First-principles data

Compound & Space group & Functional & Result \\
\hline
Ag₂ZnSiO₄ & I4̄, no. 82 & DFT-r2SCAN & Vzz(Zn) -0.91 ×10²¹ V/m²; Zn quadrupolar asymmetry parameter ηQ 0.00; magnitude of CQ(Zn) 2.67 MHz; frequency of the uppermost Zn NQR line 0.801 MHz; Vzz(Si) 0.134 ×10²¹ V/m²; Si quadrupolar asymmetry parameter ηQ 0.00 \\
ScPd₃Ga₃ & R3̄, no. 148 & DFT-r2SCAN & mean atomic volume 16.5 Å3/atom \\